Computed values

Al2SbAs (space group P-4m2, No. 115), interstitial oxygen atom, ordered alloy / DD-RSH-CAM / minimum O–Al interatomic distance in charge state +1 1.80 Å / minimum O–Al interatomic distance in charge state 0 1.79 Å / minimum O–Al interatomic distance in charge state -1 1.82 Å / minimum O–Al interatomic distance in charge state -2 1.99 Å
an extra Ag atom in amorphous Ta2O5, charge +1, Fermi level at mid-gap, mean over cells' lowest sites / r2SCAN+rVV10 on r2SCAN geometries (remark: not checked against measurements; a learned potential made the glass; the glass settled further in some cells) / incorporation energy with respect to bulk Ag 0.08 eV / solution energy relative to a free Ag atom -3.09 eV
SiH2I2 adsorbed on Co/Si-terminated CoSi(100) precovered with 3.2 Me-amd per nm², 1.56 nm² cell, Me-amd: N,N'-dimethylacetamidinate / RPBE//rev-vdW-DF2 (remark: the same calculation in rev-vdW-DF2 missed its lab check on clean surfaces; it may split as it lands; the layer has a lower arrangement that the search missed) / ΔE_ads (negative for stable adsorption) 0.32 eV
clean (111) surface of iridium, band of the bend of IrH bonded to 9 Ir and Si (mixed with the rock of SiH2 bonded to three Ir; symmetric Ir-Si stretch of SiH2 bonded to three Ir; 2 modes per cell) at the reacting site before the step SiH3* → SiH2* + H* (earlier: SiH4 dissociates at its bond to H), lateral cell size 1.0 nm² / r2SCAN+rVV10 (remark: such values missed their lab check in r2SCAN+rVV10; one H had left the Si atom beforehand, which the equation doesn't show) / lower end of the band's harmonic frequency range 383 1/cm / max. harmonic freq. in the band 415 1/cm
Si(100)-(2×1) with one OH and one H coadsorbed on each dimer in a non-alternating arrangement along the row, O atom (in C4H12O4Ti; bonded to C and Ti; one of 2 alike) of reacted Ti(OMe)4 (turned into C4H13O5Ti (with OH from the slab, on Si)), at a coverage of 0.85/nm² / r2SCAN+rVV10 (remark: the surface is metastable, as it has a lower form; other products may be lower) / oxygen–carbon bond length 1.41 Å / oxygen–titanium bond length 1.80 Å / perpendicular height above the outermost heavy atom of the adsorbate-free substrate 2.9 Å
Ru (space group P63/mmc), Ar trapped at a vacancy, Ar next to 12 Ru / r2SCAN (remark: rough, from a coarse k-mesh) / V_rel 7.1 Å³
w-AlN, hafnium-boron pair (Hf_Al–B_Al), defect charge of -1 / r2SCAN (remark: the ground state's spin is unsure) / Q_Al (Bader, single atom at r = 4.4 Å from the defect centre) 2.40 e / Q_Al (Bader, single atom at r = 4.5 Å from the defect centre) 2.40 e / Q_Al (Bader, single atom at r = 5.0 Å from the defect centre) 2.40 e / Q_N (Bader, single atom at r = 5.5 Å from the defect centre) -2.40 e / Q_N (Bader, single atom at r = 5.9 Å from the defect centre) -2.40 e
(100) face of bare copper, ordered monolayer of the phosphonic acid C12H24F3O3P (R-PO(OH)2 → RPO3H* + ½ H2, R = 12,12,12-trifluorododecyl), 3.16 molecules/nm², 1 per cell / rev-vdW-DF2 / number of tail bonds in the gauche conformation 0 per cell / avg. no. of bonds to substrate 3 per molecule / avg. bond length, adsorbate O to substrate Cu 2.09 Å
zircon-type ZrSiO4, fluorine-aluminum pair (F_O–Al_Si), charge -1, spin 1/2, about Cs symmetry, nucleus: Zr with 7 O at 2.16 to 2.34 Å and 1 F at 2.25 Å, with the most spin / HSE06 (remark: hardly checked against measurements for such a metal; much of the isotropic part may be the PAW potential's error; the isotropic part is numerically unsure by about 3 MHz; the orbital term is left out, and may be large; the isotropic part lacks core polarization) / ⁹¹Zr principal hyperfine coupling constant of smallest magnitude 139 MHz / zirconium-91 principal hyperfine coupling (intermediate in magnitude) 139 MHz / ⁹¹Zr hyperfine interaction tensor eigenvalue of greatest magnitude 223 MHz
a-Si3N4 with coverages of 4.3 nm⁻² for F and 4.3 nm⁻² for NH, etch step ClF3(g) → ClF2 (on a further N) + F (on the site's own Si), with none of the surface's bonds parted (the first reaction of ClF3 near the Si-N back bond of (*N)SiF3; once the site has reacted with 2 HF), initial-state d(Si–F) = 1.57, 1.58, 1.58 Å, d(Si–N) = 1.67 Å, 1.16 nm² surface cell / HSE06-D3(BJ)//r2SCAN+rVV10 (remark: not checked against measurements; one patch of a glass that a learned potential made; one site of one small amorphous model; the surface is metastable, as it has a lower form) / adsorption energy E_ads before reaction (negative = exothermic) -0.83 eV
amorphous Ga-Zn oxide (Ga:Zn = 1:1), Ga atom (with a share of the trapped electrons; neighbours O at 1.89 and 1.96 Å; H at 1.64 Å; nearest metal Ga at 2.49 Å; 1.23 Å from the defect) at an O vacancy holding one H (charge -1; as H on metal; the missing O was bonded to 2 Ga and 1 Zn; nearest metals Ga at 1.2 Å, Ga at 1.8 Å, Zn at 2.1 Å, Ga at 3.4 Å and Ga at 3.7 Å) / r2SCAN (remark: such values missed their lab check; a learned potential made the glass; metals trap two of the electrons) / NQCC C_Q for Ga-71 19.1 MHz / asymmetry η_Q of the quadrupole coupling tensor 0.70
orthorhombic (Pca2_1) Hf0.5Zr0.5O2(001) ferroelectric capacitor with Ta-terminated TaN(111) electrodes at zero bias, 8 cation planes thick, ordered alloy, rock-salt TaN strained to fit the film, abrupt single-domain model, polarization counted from cubic fluorite, with 1/2 H added for each outermost cation at its top interface, at the bottom electrode / RPBE on r2SCAN+rVV10 geometries (remark: the same calculation in r2SCAN+rVV10 missed its lab check; an electrode reconstructed; includes any change in the interface's bonding) / ferroelectric modulation of the electron barrier height (polarisation away from minus towards the electrode) -0.76 eV
bare Ge(100), with buckled dimers (p(2×2)), surface Ge atom (bonded to 4 Ge, and to Ru of the adsorbate; 1.9 Å below the adsorbate-free surface's top heavy atom) beside intact adsorbed Ru(EtCp)2, coverage 0.78 per nm² / r2SCAN+rVV10 (remark: partly dissociated, with a bond stretched by over 18%) / smallest bond length d(Ge–Ge) 2.45 Å / max. Ge-Ge bond distance 2.50 Å / Ge–Ru(ads) bond length 2.73 Å
(101)-oriented α-cristobalite SiO2 with a single-silanol surface concentration of 4.9 × 10¹⁴ cm⁻², O atom (in C4H13N2O3Si; bonded to 2 O) of the adsorbed product of the step O-SiH(NMe2)2* + O3 → O-SiH(NMe2)(NMeCH2-OOOH)* (earlier: SiH(NMe2)3 binds at O-H and loses NMe2 as HNMe2), at a coverage of 0.61/nm² / PBEsol ΔSCF on r2SCAN+rVV10 geometries (remark: its lab check passed, but had no case like this; the product may have lower forms; less sure, as electrons probably drifted into a level that the hole pulls down) / O 1s BE (vs. E_vac of the adsorbate-free surface, one-point calibration to experiment) 540.49 eV / O 1s chemical shift referenced to the substrate's own O 1s line 2.55 eV
Cd (space group P6_3/mmc, No. 194), (0001) cleavage, fracture between adjacent planes of atoms initially 2.90 Å apart / r2SCAN / traction at a rigid opening displacement of 0.15 Å 1.56 GPa / traction at a rigid opening displacement of 0.3 Å 2.43 GPa / traction at a rigid opening displacement of 0.45 Å 2.96 GPa / traction at a rigid opening displacement of 0.6 Å 3.18 GPa / traction at a rigid opening displacement of 0.68 Å 3.20 GPa / traction at a rigid opening displacement of 0.8 Å 3.15 GPa
Al2Au (space group Fm-3m, No. 225), tantalum-on-aluminum substitution, element-rich limits at μ_i = μ_i(pure element) or where a vacancy formation energy reaches zero, other compounds neglected / RPBE on r2SCAN geometries (remark: not checked against measurements) / solution energy of Ta under Au-rich conditions, relative to bulk Ta 1.30 eV / solution energy of Ta under Al-rich conditions, relative to bulk Ta 1.93 eV